Simulation summary

* GaIn2SbAs2 (P3m1), (11-20) facet, d_slab = 8.6 Å: DFT-PBEsol calculated band gap 0.79 eV
* MgSc2V2Cd (Cmmm), (100) surface, 5.7 Å film: DFT-PBEsol calculated band gap 0.00 eV